We ran rev-vdW-DF2 on the surface reaction CH3C(C)CHC(CH3)CHO(ads) + O(ads) → CH3C(C)CHC(CH3)CO(ads) + OH(ads) on Ru(0001) (remark: this method missed its lab check; a lower path, on which other bonds change too, may exist) and found that its activation barrier from the separately adsorbed reactants is 1.56 eV.

When the reaction Mo((CH3)3CN)2* + O* → Mo(CH3C(CH2)(CH3)N)((CH3)3CN)* + OH* on Mo(110) is calculated with r²SCAN+rVV10//rev-vdW-DF2 (remark: the same calculation in rev-vdW-DF2 missed its lab check; a ligand is bound by another atom than usual), the activation barrier from the separately adsorbed reactants is 1.40 eV.